Computed values

## ditantalum silicide (Ta₂Si) in #140, Ga_Ta center, 1 in every 16 substituted
HSE results
density of states within about 0.4 eV of the Fermi level: 0.406 states/eV per atom

## Sr₂TaNbO₆ in #123, neutral Taᵢ center, 30 atoms per supercell
HSE12s results
density of states within about 0.4 eV of the Fermi level: 0.224 states/eV per atom